Computed values

Task: estimate the r²SCAN result for Li$_{2}$GeWO$_{6}$ in R3.
Answer: mean Bader charge on lithium atoms 0.92 e, mean Bader charge on germanium atoms 2.52 e, mean Bader charge on tungsten atoms 3.12 e and mean Bader charge on oxygen atoms -1.24 e

Q: What does r²SCAN shifted to the HSE06 gap give for Cu$_{2}$SiS$_{3}$ in Cmc2$_{1}$?
A: The long-wavelength index of refraction is 2.66, the ε$_{inf}$ is 7.07, the refractive index n (λ = 589 nm) is 2.87, the long-wavelength birefringence is 0.100, the Δn(589 nm) is 0.164 and the direct absorption onset at α = 1 μm⁻¹ is 2.80 eV.

Task: estimate the r²SCAN+rVV10 result for C14H42CdN4O16 in C2.
Answer: calculated band-gap energy 5.05 eV

Task: estimate the r²SCAN+rVV10 result for Cs2NaNpCl6 in I4/m.
Answer: minimum Na–Cl interatomic distance 2.71 angstrom, minimum Np–Cl interatomic distance 2.72 angstrom and minimum Cs–Cl interatomic distance 3.60 angstrom

Task: estimate the r²SCAN result for RbNa$_{2}$PdO$_{2}$ in Pnnm.
Answer: conduction-band density-of-states effective mass 14 m₀, electron effective density of states (Nc) at 300 K 1.3e+21 cm^-3, energy of the next same-spin conduction band above the lowest conduction band 0.00 eV, hole density-of-states effective mass 27 m₀, hole effective density of states (Nv) at 300 K 3.4e+21 cm^-3 and spacing between the uppermost valence band and the next one of like spin 0.00 eV

Task: estimate the r²SCAN result for LuTc$_{4}$Ge$_{2}$ in Cmmm.
Answer: CIELAB lightness L* 77, a* (CIELAB colour) 1, b* -4 and C*$_{ab}$ 4

Q: What does r²SCAN give for CePt$_{2}$GeSi in P4/nmm?
A: The average Bader volume of Ce is 19.6 Å^3, the average Bader volume of Pt is 22.8 Å^3, the average Bader volume of Ge is 15.1 Å^3 and the average Bader volume of Si is 12.0 Å^3.

Task: estimate the r²SCAN result for Ti6ZnAl5 in Cmmm.
Answer: average Bader volume of Ti 12.8 Å^3, average Bader volume of Zn 19.8 Å^3 and average Bader volume of Al 19.1 Å^3

Q: What does r²SCAN give for Cs$_{2}$U$_{3}$RuO$_{12}$ in R$\bar{3}$m?
A: The conduction-band density-of-states effective mass is 7.1 m₀, the electron effective density of states (Nc) at 300 K is 4.8e+20 cm^-3, the energy of the next same-spin conduction band above the lowest conduction band is 0.02 eV, the hole effective mass is 3.9 m₀, the hole density-of-states effective mass is 6.6 m₀ and the hole effective density of states (Nv) at 300 K is 4.2e+20 cm^-3.

Q: What does r²SCAN give for La3Co2Zn9 in Immm?
A: The average Bader volume of La is 22.3 Å^3, the average Bader volume of Co is 16.6 Å^3 and the average Bader volume of Zn is 18.0 Å^3.

Task: estimate the r²SCAN+rVV10 result for C$_{20}$H$_{30}$N$_{2}$O$_{6}$P$_{2}$ in P$\bar{1}$.
Answer: number of 2p electrons per carbon atom in filled states 2.9, band center ε_2p − E$_{VBM}$ of occupied C states -4.51 eV, number of 1s electrons per hydrogen atom in filled states 0.7, band center ε_1s − E$_{VBM}$ of occupied H states -4.86 eV, number of 3p electrons per phosphorus atom in filled states 1.3 and band center ε_3p − E$_{VBM}$ of occupied P states -5.50 eV

Task: estimate the HSE result for RbLiBe2Cl6 in R-3.
Answer: calculated band-gap energy 7.15 eV

Task: estimate the r²SCAN result for Ba$_{3}$LaO$_{4}$ in I4/mmm.
Answer: ε$_{2}$ at 3 eV excluding the intraband (Drude) term 0.08 and ε$_{2}$ at 5 eV excluding the intraband (Drude) term 1.5

Q: What does r²SCAN give for YSc in Pmma?
A: The 4d-projected local density of states at the Fermi level per eV per yttrium atom is 0.72 and the 3d-projected local density of states at the Fermi level per eV per scandium atom is 0.75.

Q: What does r²SCAN shifted to the HSE06 gap give for Ni$_{2}$GaSeS$_{2}$ in P1?
A: The long-wavelength index of refraction is 3.62, the ε$_{inf}$ is 13.1, the refractive index n (λ = 589 nm) is 3.71, the long-wavelength birefringence is 0.243, the Δn(589 nm) is 1.183 and the direct absorption onset at α = 1 μm⁻¹ is 1.32 eV.

Task: estimate the r²SCAN result for ScFeAl in Amm2.
Answer: mean Bader charge on scandium atoms 1.44 e, mean Bader charge on iron atoms -1.25 e and mean Bader charge on aluminum atoms -0.19 e

Q: What does r²SCAN give for TiO(SO4) in C2/c?
A: The ∂E$_{g}$/∂p is 19.6 meV/GPa, the calculated band-gap deformation potential dE_g/d ln V is -1.18 eV, the calculated a$_{V}$ (lowest direct gap) is -1.36 eV and the inverse volume compressibility is 60.3 GPa.

Q: What does r²SCAN+rVV10 give for C$_{17}$H$_{15}$BrN$_{2}$O$_{2}$ in P$\bar{1}$?
A: The V$_{zz}$ at the Br nucleus is 74.5 ×10²¹ V/m², the electric field gradient asymmetry η at the bromine nucleus is 0.12, the absolute value of eQV_zz/h at the bromine nucleus is 556 MHz and the highest zero-field quadrupole resonance frequency of the Br nuclei is 279 MHz.

Q: What does r²SCAN give for CaCuSb in P$\bar{6}$m2?
A: The CIELAB lightness L* is 76, the a* (CIELAB colour) is -1, the b* is -1 and the C*$_{ab}$ is 1.

Q: What does HSE give for SrAu$_{2}$S$_{4}$ in I4$_{1}$/a?
A: The calculated smallest direct gap is 1.63 eV, the calculated E$_{gap}$ with SO coupling is 1.60 eV and the calculated minimum vertical band gap in the presence of SOC is 1.69 eV.

Q: What does r²SCAN+rVV10 give for PtSbSe$_{4}$ in C2/m?
A: The C44 is 27.0 GPa, the C55 is 12.8 GPa, the C66 is 10.3 GPa, the C15 is -2.6 GPa, the C25 is -0.6 GPa and the C35 is -10.4 GPa.

Task: estimate the r²SCAN+rVV10 result for CaCuScTe$_{3}$ in Cmcm.
Answer: absolute value of eQV_zz/h at the copper nucleus 3.66 MHz, highest zero-field quadrupole resonance frequency of the Cu nuclei 1.83 MHz, V$_{zz}$ at the Sc nucleus 0.80 ×10²¹ V/m², electric field gradient asymmetry η at the scandium nucleus 0.95, absolute value of eQV_zz/h at the scandium nucleus 4.25 MHz and highest zero-field quadrupole resonance frequency of the Sc nuclei 0.821 MHz

Q: What does r²SCAN+rVV10 give for Cs$_{3}$Tb$_{2}$TmS$_{6}$ in C2/m?
A: The m$_{h}$* along b is 0.69 m₀, the m$_{h}$* (∥ a) is 0.70 m₀ and the effective mass of holes along c* is 4.9 m₀.

Q: What does r²SCAN give for YNiB$_{4}$ in I4/mmm?
A: The CIELAB lightness L* is 74, the a* (CIELAB colour) is 1, the b* is 6 and the C*$_{ab}$ is 6.